Computed values

Formula, Space group, Functional, Static εr
tetragonal ScBa₂O₃Cl, P4/nmm, r²SCAN+D3(BJ), 16